First-principles data

## a-InGaZnO₄ (low density, 5.53 g/cc), Zn atom (bonded to 5 O; 3.82 Å from the defect) at an O vacancy (charge 0; the missing O was bonded to 2 In and 1 Ga; nearest metals In at 1.5 Å, Ga at 1.7 Å, In at 2.5 Å, Zn at 3.2 Å and In at 3.5 Å)
LAK on r2SCAN geometries results
remark: such values missed their lab check; a learned potential made the glass
⁶⁷Zn NMR quadrupolar coupling parameter C_Q: 23.1 MHz